At the optB88-vdW//rev-vdW-DF2 level, an adlayer of atomic Mo on Mo/N-terminated β-Mo2N(001) (1.08 nm² cell) (remark: not checked against measurements) shows a mean formation energy per adsorbate at 0.9 per nm², against Mo(s) of 1.96 eV.
According to optB88-vdW//rev-vdW-DF2, an adlayer of Cp on Si-terminated ZrSi2(021) (axes c < a < b) (1.53 nm² cell) (remark: not checked against measurements) has an average formation energy per adsorbate at a coverage of 0.7 nm⁻², relative to gas-phase CH<sub>4</sub> and H<sub>2</sub> of 4.98 eV, an average formation energy per adsorbate at a coverage of 1.3 nm⁻², relative to gas-phase CH<sub>4</sub> and H<sub>2</sub> of 5.00 eV, an average formation energy per adsorbate at a coverage of 2.0 nm⁻², relative to gas-phase CH<sub>4</sub> and H<sub>2</sub> of 5.09 eV, an average formation energy per adsorbate at a coverage of 2.6 nm⁻², relative to gas-phase CH<sub>4</sub> and H<sub>2</sub> of 5.25 eV, an average formation energy per adsorbate at a coverage of 3.3 nm⁻², relative to gas-phase CH<sub>4</sub> and H<sub>2</sub> of 5.41 eV and an average formation energy per adsorbate at a coverage of 3.9 nm⁻², relative to gas-phase CH<sub>4</sub> and H<sub>2</sub> of 5.45 eV.
At the rev-vdW-DF2 level, an adlayer of Al(CH3) on Al/Ir-terminated IrAl(110) (1.02 nm² cell) (remark: not checked against measurements) shows an average formation energy per adsorbate at a coverage of 1.0 nm⁻², relative to bulk Al and gas-phase CH<sub>4</sub> and H<sub>2</sub> of -1.29 eV, an average formation energy per adsorbate at a coverage of 2.9 nm⁻², relative to bulk Al and gas-phase CH<sub>4</sub> and H<sub>2</sub> of -1.26 eV, an average formation energy per adsorbate at a coverage of 3.9 nm⁻², relative to bulk Al and gas-phase CH<sub>4</sub> and H<sub>2</sub> of -1.23 eV, an average formation energy per adsorbate at a coverage of 5.9 nm⁻², relative to bulk Al and gas-phase CH<sub>4</sub> and H<sub>2</sub> of -1.15 eV, an average formation energy per adsorbate at a coverage of 6.8 nm⁻², relative to bulk Al and gas-phase CH<sub>4</sub> and H<sub>2</sub> of -1.03 eV and an average formation energy per adsorbate at a coverage of 7.8 nm⁻², relative to bulk Al and gas-phase CH<sub>4</sub> and H<sub>2</sub> of -0.88 eV.
According to r2SCAN+rVV10//rev-vdW-DF2, an acac overlayer on the mixed Ni/Si termination of NiSi(111) (1.16 nm² cell, acac: acetylacetonate) (remark: not checked against measurements) has a ΔE<sub>f</sub> per adsorbate at θ = 1.7 nm⁻² (ref. CH<sub>4</sub>(g), H<sub>2</sub>O(g), H<sub>2</sub>(g)) of 3.69 eV, a ΔE<sub>f</sub> per adsorbate at θ = 2.6 nm⁻² (ref. CH<sub>4</sub>(g), H<sub>2</sub>O(g), H<sub>2</sub>(g)) of 3.66 eV and a ΔE<sub>f</sub> per adsorbate at θ = 4.3 nm⁻² (ref. CH<sub>4</sub>(g), H<sub>2</sub>O(g), H<sub>2</sub>(g)) of 4.86 eV.
According to optB88-vdW//rev-vdW-DF2, Cl-covered RuAl(110) surface with Al/Ru termination (atomic Cl adlayer) (surface cell area 1.01 nm²) (remark: not checked against measurements; at best metastable in rev-vdW-DF2; a forced packing, past saturation; lies above a mixture of thinner and denser layers in rev-vdW-DF2) has a mean energy of formation per adsorbate from Cl<sub>2</sub>(g) at 12.8 per nm² of -1.40 eV.
According to optB88-vdW//rev-vdW-DF2, OH overlayer on CsCl-structured RuSi(110) with both Ru and Si exposed (surface cell area 0.97 nm²) (remark: not checked against measurements; at best metastable in rev-vdW-DF2; lies above a mixture of thinner and denser layers in rev-vdW-DF2) has an average formation energy per adsorbate at a coverage of 12.3 nm⁻², relative to gas-phase H<sub>2</sub>O and H<sub>2</sub> of -0.43 eV.
At the RPBE//rev-vdW-DF2 level, an adlayer of atomic N on Si-terminated C49-TiSi2(021) (axes a < c < b) (1.36 nm² cell) (remark: not checked against measurements; the surface itself rearranges; lies above a mixture of thinner and denser layers in rev-vdW-DF2) shows a mean energy of formation per adsorbate from N<sub>2</sub>(g) at 7.4 per nm² of -0.54 eV and a mean energy of formation per adsorbate from N<sub>2</sub>(g) at 11.1 per nm² of -0.47 eV.
At the r2SCAN+rVV10//rev-vdW-DF2 level, an adlayer of Me-amd on Al-terminated θ-CuAl2(001) (1.46 nm² cell, Me-amd: N,N'-dimethylacetamidinate) (remark: not checked against measurements; the surface itself rearranges; at best metastable in rev-vdW-DF2; may be far too high, as forms that rebuild the surface were set aside) shows a ΔE<sub>f</sub> per adsorbate at θ = 4.8 nm⁻² (ref. CH<sub>4</sub>(g), NH<sub>3</sub>(g), H<sub>2</sub>(g)) of 4.45 eV.
At the r2SCAN+rVV10//rev-vdW-DF2 level, an adlayer of TaCp on Al-terminated Al3Ta(110) (surface cell area 1.86 nm²) (remark: not checked against measurements; the program warned about an electronic state) shows an average formation energy per adsorbate at a coverage of 3.8 nm⁻², relative to bulk Ta and gas-phase CH<sub>4</sub> and H<sub>2</sub> of 5.53 eV.
According to RPBE//rev-vdW-DF2, atomic O adlayer on Ni(111) (surface cell area 0.85 nm²) (remark: not checked against measurements; a forced packing, past saturation) has a mean energy of formation per adsorbate from O<sub>2</sub>(g) at 18.9 per nm² of -0.41 eV.
At the RPBE//rev-vdW-DF2 level, CH<sub>3</sub>O adlayer on the Mo(111) surface (surface cell area 1.2 nm²) shows a ΔE<sub>f</sub> per adsorbate at θ = 0.8 nm⁻² (ref. CH<sub>4</sub>(g), H<sub>2</sub>O(g), H<sub>2</sub>(g)) of 0.44 eV, a ΔE<sub>f</sub> per adsorbate at θ = 3.3 nm⁻² (ref. CH<sub>4</sub>(g), H<sub>2</sub>O(g), H<sub>2</sub>(g)) of 0.40 eV, a ΔE<sub>f</sub> per adsorbate at θ = 5.8 nm⁻² (ref. CH<sub>4</sub>(g), H<sub>2</sub>O(g), H<sub>2</sub>(g)) of 0.41 eV, a ΔE<sub>f</sub> per adsorbate at θ = 6.7 nm⁻² (ref. CH<sub>4</sub>(g), H<sub>2</sub>O(g), H<sub>2</sub>(g)) of 0.43 eV, a ΔE<sub>f</sub> per adsorbate at θ = 8.3 nm⁻² (ref. CH<sub>4</sub>(g), H<sub>2</sub>O(g), H<sub>2</sub>(g)) of 0.55 eV and a ΔE<sub>f</sub> per adsorbate at θ = 10.0 nm⁻² (ref. CH<sub>4</sub>(g), H<sub>2</sub>O(g), H<sub>2</sub>(g)) of 0.87 eV.
According to optB88-vdW//rev-vdW-DF2, Si-terminated Mo<sub>5</sub>Si<sub>3</sub>(110) with an adlayer of CH<sub>3</sub>C (surface cell area 1.01 nm²) (remark: not checked against measurements) has an average formation energy per adsorbate at a coverage of 1.0 nm⁻², relative to gas-phase CH<sub>4</sub> and H<sub>2</sub> of 1.36 eV, an average formation energy per adsorbate at a coverage of 3.0 nm⁻², relative to gas-phase CH<sub>4</sub> and H<sub>2</sub> of 1.33 eV, an average formation energy per adsorbate at a coverage of 4.0 nm⁻², relative to gas-phase CH<sub>4</sub> and H<sub>2</sub> of 1.43 eV, an average formation energy per adsorbate at a coverage of 6.0 nm⁻², relative to gas-phase CH<sub>4</sub> and H<sub>2</sub> of 1.54 eV, an average formation energy per adsorbate at a coverage of 7.0 nm⁻², relative to gas-phase CH<sub>4</sub> and H<sub>2</sub> of 1.65 eV and an average formation energy per adsorbate at a coverage of 8.0 nm⁻², relative to gas-phase CH<sub>4</sub> and H<sub>2</sub> of 1.76 eV.
According to rev-vdW-DF2, an adlayer of acac on Si-terminated PtSi(011) (axes b < a < c) (1.58 nm² cell, acac: acetylacetonate) (remark: not checked against measurements) has a ΔE<sub>f</sub> per adsorbate at θ = 0.6 nm⁻² (ref. CH<sub>4</sub>(g), H<sub>2</sub>O(g), H<sub>2</sub>(g)) of 3.37 eV, a ΔE<sub>f</sub> per adsorbate at θ = 1.3 nm⁻² (ref. CH<sub>4</sub>(g), H<sub>2</sub>O(g), H<sub>2</sub>(g)) of 3.39 eV, a ΔE<sub>f</sub> per adsorbate at θ = 1.9 nm⁻² (ref. CH<sub>4</sub>(g), H<sub>2</sub>O(g), H<sub>2</sub>(g)) of 3.42 eV, a ΔE<sub>f</sub> per adsorbate at θ = 3.8 nm⁻² (ref. CH<sub>4</sub>(g), H<sub>2</sub>O(g), H<sub>2</sub>(g)) of 3.87 eV and a ΔE<sub>f</sub> per adsorbate at θ = 4.4 nm⁻² (ref. CH<sub>4</sub>(g), H<sub>2</sub>O(g), H<sub>2</sub>(g)) of 4.12 eV.
According to optB88-vdW//rev-vdW-DF2, O-covered CoAl(110) surface with Al/Co termination (atomic O adlayer) (surface cell area 0.91 nm²) (remark: not checked against measurements; the surface itself rearranges; at best metastable in rev-vdW-DF2; the program warned about an electronic state; may be far too high, as forms that rebuild the surface were set aside) has a mean energy of formation per adsorbate from O<sub>2</sub>(g) at 15.4 per nm² of -3.35 eV.
According to rev-vdW-DF2, N(CH<sub>3</sub>)<sub>2</sub> on Ni-terminated delta-Ni<sub>2</sub>Si(100), cell setting b < a < c (surface cell area 1.05 nm²) (remark: not checked against measurements; a forced packing, past saturation) has a ΔE<sub>f</sub> per adsorbate at θ = 6.7 nm⁻² (ref. CH<sub>4</sub>(g), NH<sub>3</sub>(g), H<sub>2</sub>(g)) of 2.12 eV.
According to optB88-vdW//rev-vdW-DF2, an adlayer of atomic N on Si-terminated MnP-type RhSi(011) (axes b < a < c) (surface cell area 1.58 nm²) (remark: not checked against measurements; the surface itself rearranges) has a mean energy of formation per adsorbate from N<sub>2</sub>(g) at 10.1 per nm² of 0.46 eV.
At the r2SCAN+rVV10//rev-vdW-DF2 level, CH<sub>3</sub>C adlayer on the Ru(0001) surface (surface cell area 1.02 nm²) shows an average formation energy per adsorbate at a coverage of 1.0 nm⁻², relative to gas-phase CH<sub>4</sub> and H<sub>2</sub> of 0.89 eV, an average formation energy per adsorbate at a coverage of 2.9 nm⁻², relative to gas-phase CH<sub>4</sub> and H<sub>2</sub> of 0.94 eV, an average formation energy per adsorbate at a coverage of 3.9 nm⁻², relative to gas-phase CH<sub>4</sub> and H<sub>2</sub> of 0.97 eV, an average formation energy per adsorbate at a coverage of 5.9 nm⁻², relative to gas-phase CH<sub>4</sub> and H<sub>2</sub> of 1.05 eV, an average formation energy per adsorbate at a coverage of 6.9 nm⁻², relative to gas-phase CH<sub>4</sub> and H<sub>2</sub> of 1.08 eV and an average formation energy per adsorbate at a coverage of 7.9 nm⁻², relative to gas-phase CH<sub>4</sub> and H<sub>2</sub> of 1.11 eV.
According to r2SCAN+rVV10//rev-vdW-DF2, atomic Co adsorbed on Co/Si-terminated CoSi<sub>2</sub>(110) (surface cell area 1.21 nm²) (remark: not checked against measurements; the surface itself rearranges; lies above a mixture of thinner and denser layers in rev-vdW-DF2; may include the slab's own magnetism; may be far too high, as forms that rebuild the surface were set aside) has a mean formation energy per adsorbate at 19.8 per nm², against Co(s) of 0.21 eV.
According to r2SCAN+rVV10//rev-vdW-DF2, SiH overlayer on tetragonal WSi<sub>2</sub>(112) with Si termination (surface cell area 1.24 nm²) (remark: not checked against measurements; at best metastable in rev-vdW-DF2) has an average formation energy per adsorbate at a coverage of 14.5 nm⁻², relative to gas-phase SiH<sub>4</sub> and H<sub>2</sub> of 0.21 eV.
At the r2SCAN+rVV10//rev-vdW-DF2 level, an adlayer of dmap on Al/Ni-terminated NiAl(110) (0.94 nm² cell, dmap: 1-dimethylamino-2-propoxide) (remark: not checked against measurements) shows an adsorbate formation energy, averaged over the adlayer at 1.1/nm², with respect to CH<sub>4</sub>(g), H<sub>2</sub>O(g), NH<sub>3</sub>(g) and H<sub>2</sub>(g) of 3.40 eV, an adsorbate formation energy, averaged over the adlayer at 2.1/nm², with respect to CH<sub>4</sub>(g), H<sub>2</sub>O(g), NH<sub>3</sub>(g) and H<sub>2</sub>(g) of 3.75 eV, an adsorbate formation energy, averaged over the adlayer at 3.2/nm², with respect to CH<sub>4</sub>(g), H<sub>2</sub>O(g), NH<sub>3</sub>(g) and H<sub>2</sub>(g) of 3.98 eV and an adsorbate formation energy, averaged over the adlayer at 4.3/nm², with respect to CH<sub>4</sub>(g), H<sub>2</sub>O(g), NH<sub>3</sub>(g) and H<sub>2</sub>(g) of 4.17 eV.
At the optB88-vdW//rev-vdW-DF2 level, N(CH<sub>3</sub>)<sub>2</sub> on Al<sub>3</sub>Sc(111) with mixed Al/Sc termination (surface cell area 1.16 nm²) (remark: not checked against measurements; the surface itself rearranges; at best metastable in rev-vdW-DF2; may be far too high, as forms that rebuild the surface were set aside) shows a ΔE<sub>f</sub> per adsorbate at θ = 6.9 nm⁻² (ref. CH<sub>4</sub>(g), NH<sub>3</sub>(g), H<sub>2</sub>(g)) of 1.69 eV.
At the rev-vdW-DF2 level, a layer of N atoms adsorbed on Sc/Si-terminated ScSi(010) (lattice constants c < a < b) (surface cell area 1.16 nm²) (remark: not checked against measurements; the surface itself rearranges; at best metastable in rev-vdW-DF2; lies above a mixture of thinner and denser layers in rev-vdW-DF2) shows a mean energy of formation per adsorbate from N<sub>2</sub>(g) at 10.3 per nm² of -1.24 eV.
According to RPBE//rev-vdW-DF2, a layer of C adatoms on tetragonal MoSi<sub>2</sub>(110) with Mo/Si termination (surface cell area 1.25 nm²) (remark: not checked against measurements) has an average formation energy per adsorbate at a coverage of 0.8 nm⁻², relative to gas-phase CH<sub>4</sub> and H<sub>2</sub> of 1.77 eV, an average formation energy per adsorbate at a coverage of 2.4 nm⁻², relative to gas-phase CH<sub>4</sub> and H<sub>2</sub> of 1.86 eV and an average formation energy per adsorbate at a coverage of 4.0 nm⁻², relative to gas-phase CH<sub>4</sub> and H<sub>2</sub> of 2.17 eV.
At the optB88-vdW//rev-vdW-DF2 level, an adlayer of NH on Si-terminated TaSi2(10-12) (1.53 nm² cell) (remark: not checked against measurements; the surface itself rearranges) shows an average formation energy per adsorbate at a coverage of 2.0 nm⁻², relative to gas-phase NH<sub>3</sub> and H<sub>2</sub> of -1.13 eV, an average formation energy per adsorbate at a coverage of 3.9 nm⁻², relative to gas-phase NH<sub>3</sub> and H<sub>2</sub> of -0.99 eV, an average formation energy per adsorbate at a coverage of 5.9 nm⁻², relative to gas-phase NH<sub>3</sub> and H<sub>2</sub> of -0.90 eV, an average formation energy per adsorbate at a coverage of 9.8 nm⁻², relative to gas-phase NH<sub>3</sub> and H<sub>2</sub> of -0.74 eV, an average formation energy per adsorbate at a coverage of 11.8 nm⁻², relative to gas-phase NH<sub>3</sub> and H<sub>2</sub> of -0.71 eV and an average formation energy per adsorbate at a coverage of 13.8 nm⁻², relative to gas-phase NH<sub>3</sub> and H<sub>2</sub> of -0.62 eV.